Calculated properties

Compound; Space group; System; Method; Remark; Result
amorphous InGaZnO4 (cooled at 3 K/ps); -; "O atom (bonded to 1 In, 1 Ga and 2 Zn; 2.94 Å from the defect) at an O vacancy (charge 0; the missing O was bonded to 2 Ga and 1 Zn; nearest metals Zn at 1.4 Å, Ga at 1.6 Å, Ga at 2.6 Å, Ga at 3.2 Å and Zn at 3.5 Å)"; r²SCAN; "such values missed their lab check; a learned potential made the glass"; "¹⁷O quadrupole coupling constant (C_Q) -2.37 MHz; EFG tensor asymmetry 0.85"
gas-phase dissociation Hf(OMe)4⁻ → Hf(OMe)3 + OCH3⁻; -; -; ωB97M-V//ωB97X-D3(BJ); "not checked against measurements; the ion is at best metastable"; reaction energy for dissociation at 0 K 2.85 eV
Si(100)-(2×1) slab with one OH at the same end of every dimer in a row and one H at the opposite end; -; "C atom (in a molecule with no bond to the surface; bonded to 2 O and C) of intact adsorbed acetic acid, coverage 0.85 per nm²"; HSE06 ΔSCF on r2SCAN+rVV10 geometries; "at best metastable, as a reacted form is lower; less sure, as electrons probably drifted into a level that the hole pulls down; a charge-transfer final state, so the main line may lie higher"; C 1s BE (vs. E_vac of the adsorbate-free surface, one-point calibration to experiment) 293.26 eV
amorphous InGaZnO_x (In/Ga/Zn molar ratio 5/1/3); -; "In atom (bonded to 5 O; 2.75 Å from the defect) at interstitial H (charge -1; as a hydroxyl; nearest metals Zn at 2.4 Å, Ga at 2.5 Å, In at 2.6 Å, In at 2.7 Å and In at 2.8 Å)"; LAK on r2SCAN geometries; "such values missed their lab check, which had only other elements; a learned potential made the glass; metals trap two of the electrons, and in HSE06 such forms are almost never as stable as charge +1"; nuclear quadrupole interaction constant C_Q(¹¹⁵In) -371 MHz
m-hafnium(IV) oxide; -; O-site F complexed with Hf-site Si, charge +1, at a 3-fold site of O, C1 symmetry, atom: the defect's Si, with 5 O as neighbours; RPBE at r2SCAN's lattice; -; Einstein frequency along the stiffest axis (all other atoms fixed) 525 cm^-1
AlMe3 adsorbed on bare α-Al2O3(0001); -; coverage 0.73 per nm², intact; r2SCAN+rVV10; at best metastable, as a reacted form is lower in r2SCAN+rVV10; "surface preparation energy (distortion to the adsorption geometry) 2.24 eV; energy cost of distorting the adsorbate from its free geometry to its adsorbed geometry 3.58 eV; ΔE_int of the deformed adsorbate and slab -9.78 eV; dispersion component of the adsorption energy from the nonlocal correlation functional -0.46 eV"
CH₃-terminated amorphous SiO₂ (4.1 Si-CH₃ nm⁻²); -; "F atom (in C5H2F6O2; bonded to C; one of 6 alike) of reacted hexafluoroacetylacetone (enol) (turned into C6H5F6O2 (with CH3 from the slab, on Si)), coverage 0.69 per nm²"; r2SCAN ΔSCF on r2SCAN+rVV10 geometries; "not checked against measurements; one small patch, and a learned potential made the glass; other products may be lower"; "core-level shift (CLS) of F 1s with respect to F bound to C and 1.34 Å from its heavy neighbour in the free hexafluoroacetylacetone molecule -1.39 eV; initial-state part of the F 1s shift (relative to F bonded to C in gaseous Hhfac, 1.34 Å from its heavy neighbour) -0.70 eV; final-state (screening) part of the F 1s shift (relative to F bonded to C in gaseous Hhfac, 1.34 Å from its heavy neighbour) -0.69 eV"
hcp Ru(10-10) with one adsorbed Cl atom per cell; -; cut with its top layer 0.78 Å above the next, 92 Å² surface cell; r²SCAN; not checked against measurements; "k∥-conserving fraction of electron reflection 0.78; share of reflected electrons that change band 0.55"
one Pd atom filling a single Mo vacancy 5.0 Å beneath the Si-terminated (112) facet of tetragonal-phase MoSi₂; -; -; rev-vdW-DF2; -; "Pd z-coordinate relative to the top atoms of the clean slab (positive towards vacuum) -5.02 Å; Pd offset from the lattice site 0.02 Å; closest palladium–silicon contact distance 2.62 Å; closest palladium–molybdenum contact distance 3.19 Å; Bader charge of the palladium atom -0.62 e; largest atomic displacement in the host lattice 0.18 Å"
amorphous AlOF; -; reaction AlI3* → Al vacancy + AlI3(g) at a top Al atom (originally bonded to 4 F and 2 O), in a rebuilt form of the surface, 1.39 nm² cell; r2SCAN+rVV10; "not checked against measurements; a state may be metastable; one site of one small amorphous model"; etch product desorption energy 3.78 eV
ferroelectric orthorhombic (Pca2_1) Hf₀.₅Zr₀.₅O₂(111) sandwiched between short-circuited Pt(111) electrodes; -; 6 cation planes thick, ordered alloy, fcc Pt strained to fit the film, abrupt single-domain model, polarization counted from cubic fluorite, planes counted from the interface that the polarization points away from; r2SCAN+rVV10; "not checked against measurements; an electrode reconstructed"; "DOS(E_F) of cation plane 1 0.028 per eV per cation; DOS(E_F) of cation plane 2 0.0019 per eV per cation; DOS(E_F) of cation plane 3 0.00010 per eV per cation; DOS(E_F) of cation plane 4 0.00013 per eV per cation; DOS(E_F) of cation plane 5 0.0023 per eV per cation; DOS(E_F) of cation plane 6 0.038 per eV per cation"
the reaction chain-C6* → 2 CCC* on Ru/Si-terminated CsCl-type RuSi(110); -; chain-C6: a chain of bare carbon atoms; rev-vdW-DF2; -; "C–C separation in the transition state of the bond undergoing scission 2.10 Å; absolute value of the transition-state imaginary frequency, frozen slab 282 cm^-1; transition-state net Bader charge of the adsorbate -3.59 e; zero-point energy correction to the forward activation energy -0.05 eV"
Gd-doped wurtzite GaN with Gd on 33.3% of cation sites; -; (0001) film at +3% biaxial strain, one quasi-random Ga32Gd16N48 cell, single domain; DFT-LDA; not checked against measurements; "elastic constant C11 211 GPa; elastic constant C12 107 GPa; elastic constant C13 106 GPa; elastic constant C33 206 GPa; elastic constant C44 70 GPa"
reaction Ti(N(CH3)2)2(NH2)Cl* → Ti(N(CH3)2)2(HCl)(NH)* on N/Ti-terminated TiN(100); -; -; rev-vdW-DF2; this method missed its lab check; activation energy from the adsorbed reactant 2.51 eV
SiO₂/Si₀.₅Ge₀.₅(001) strained to Si; -; "Si atom (bonded to 1 H at 1.46 Å, 1 O at 1.64 Å, 1 Si at 2.34 Å and 1 Ge at 2.36 Å; 0.7 Å into the Si0.5Ge0.5 from the interface) in a stack"; HSE06 ΔSCF; "atoms' shifts narrowly missed their lab check; one small model of the interface; the alloy is an ordered stand-in; the frozen core made Si's shifts 12% too large in test molecules"; E_B − ⟨E_B⟩ for Si 2p (average taken inside the Si₀.₅Ge₀.₅) 0.91 eV
amorphous InGaZnO_x (In/Ga/Zn molar ratio 1/2/1); -; "O atom (neighbours Ga at 1.82 Å (which has 4 O), Ga at 1.89 Å (5 O), In at 2.09 Å (5 O); 2.66 Å from the defect) at an O vacancy (charge 0; the missing O was bonded to 1 In, 2 Ga and 1 Zn; nearest metals Ga at 1.6 Å, In at 1.7 Å, Ga at 2.5 Å, Zn at 2.6 Å and In at 3.8 Å)"; LAK ΔSCF on r2SCAN geometries; "not checked against measurements; a learned potential made the glass"; ΔBE(O 1s) relative to the O mean in the defect-free film 0.23 eV
bare Co(0001) slab; -; "MoCl5 adsorbed on a full inhibitor layer of acetylacetone (enol) (bound by Hacac → C5H7O2* + ½ H2; 2.7 per nm²), 1.47 nm² cell"; r2SCAN+rVV10; "the adsorbed precursor is ionized, so this holds only at about one per cell; the inhibitors move aside, over an unknown barrier"; "shortest chlorine–hydrogen distance, from the molecule to an inhibitor 2.50 Å; precursor Mo height above the top non-hydrogen atom of the undisturbed layer 3.1 Å; adsorbate net charge from Bader analysis -0.88 e"
rutile TiO2; -; (100) film strained 50% of the way to the lattice of RuO2, space group Pnn2, the ideal rutile cell's axes; r2SCAN+rVV10; not checked against measurements; "unit-cell dimension a 4.563 Å; b 4.525 Å; cell length c 3.028 Å; formula-unit volume 31.26 Å³"
molybdenum (Mo); Im3̄m, cubic; substitutional La on the Mo site at the maximum of the generalized stacking fault energy (GSFE) curve for 1/2[11̄1] slip on the (110) plane; r²SCAN; "not checked against measurements; the reference site may not be converged"; "segregation energy at the site closest to the fault plane (negative = bound) -1.323 eV; change in fault energy per 1% of sites, estimated for a dilute random solid solution -64.3 mJ/m²"
amorphous In-Ga oxide (In:Ga = 1:1); -; O atom (neighbours Ga at 1.88 Å (which has 5 O), In at 2.05 Å (6 O), In at 2.32 Å (7 O)), defect-free, quenched sample 1, 1 eV broadening, energy scale calibrated to ZnO's measured peak; r2SCAN with a full core hole; "not checked against measurements; a learned potential made the glass"; "σ_peak (O K-edge absorption, 1st of 2 peaks) 1.22 Mb; maximum cross-section σ_max of O K-edge absorption peak 2 of 2 0.58 Mb"
Cl on the Cu sublattice at the Σ5 (310)[001] symmetric tilt GB of θ-phase CuAl₂; -; most stable site, one solute atom per 0.91 nm²; r²SCAN; -; "distance from the Cl solute to the nearest Al atom 2.33 Å; distance from the Cl solute to the nearest Cu atom 2.42 Å; V_Vor(Cl solute) 16.6 Å³"
amorphous InGaZnO_x (In/Ga/Zn molar ratio 1/1/2); -; "O atom (bonded to 3 In and 1 Zn; to 2 In and 2 Zn without the defect; 2.97 Å from the defect) at an O vacancy (charge 0; the missing O was bonded to 1 In, 1 Ga and 2 Zn; nearest metals Ga at 1.7 Å, Zn at 1.7 Å, In at 1.8 Å, Zn at 2.3 Å and In at 3.4 Å)"; r²SCAN; "not checked against measurements; a learned potential made the glass; with the core hole its sign may differ"; "initial-state contribution to the O 1s binding energy shift from the average over O atoms in the defect-free film -0.43 eV; initial-state chemical shift of the O 1s XPS binding energy from the same atom's defect-free value 0.22 eV"
wurtzite gallium mononitride; -; Mo interstitial, net spin 0 μB at charge +4 and 1 μB at charge +3, in a metastable form at charge +3; HSE; such energies were too low in their lab check; "classical (Franck-Condon) emission energy for radiative electron capture at charge +4 1.19 eV; E_opt (vertical), electron photoionization to the conduction band from charge +3 3.09 eV; vertical emission energy for radiative capture of a hole by the defect in charge state +3 0.12 eV; E_abs for hole photoemission to the valence band from q = +4 (vertical) 2.02 eV"
reaction TiI4* + SiCl3* → TiI3* + SiCl3I* on Si-terminated C49-TiSi2(021) (axes a < c < b); -; -; harmonic transition-state theory on RPBE//rev-vdW-DF2; "close to its periodic image, so may depend on the cell's size; further bonds break past the saddle"; log10 of the reverse rate coefficient in s⁻¹ per surface site at 300 °C, for unit coverages of the reacting species 6.4